Calculated properties

Task: estimate the r²SCAN result for La$_3$Pd$_2$Ge$_7$ in P2/m.
Answer: electron occupation of the 5d subshell per lanthanum atom 2.2, occupied La 5d band center relative to the Fermi level -2.75 eV, electron occupation of the 4f subshell per lanthanum atom 0.2, occupied La 4f band center relative to the Fermi level -1.59 eV, electron occupation of the 4d subshell per palladium atom 9.2 and occupied Pd 4d band center relative to the Fermi level -3.95 eV

Q: What does r²SCAN give for Na2Ca3Al2F14 in I213?
A: The formation energy from the elements is -3.9 eV/atom.

Task: estimate the r2SCAN+rVV10 result for Hg(PF$_6$)Cl in C2.
Answer: electron DOS mass m$_{de}$ 0.71 m₀, effective density of states in the conduction band at room temperature 1.5e+19 cm^-3, hole effective mass 4.7 m₀, m$_{dh}$* 12 m₀, N$_v$ at room temperature 9.9e+20 cm^-3 and energy offset between the first and second valence bands 0.40 eV

Q: What does r²SCAN give for Na$_3$BiSiO$_4$(CO$_3$) in P2$_1$/m?
A: The formation energy from the elements is -2.1 eV/atom.

Q: What does HSE06 give for Cr$_4$OF$_{11}$ in P2?
A: The largest unsigned sphere-projected magnetic moment among chromium sites is 2.43 Bohr magnetons and the largest unsigned sphere-projected magnetic moment among oxygen sites is 0.50 Bohr magnetons.

Task: estimate the r²SCAN result for La$_3$Zr in I4/mmm.
Answer: average Bader charge of La 0.27 e and average Bader charge of Zr -0.81 e

Task: estimate the r2SCAN+rVV10 result for ErICl$_2$ in C2/m.
Answer: electron effective mass 0.90 m₀

Task: estimate the r²SCAN result for Sc$_5$Ir$_4$Al in P4/mmm.
Answer: average QTAIM atomic volume of Sc 9.9 Å³, average QTAIM atomic volume of Ir 24.6 Å³ and average QTAIM atomic volume of Al 22.7 Å³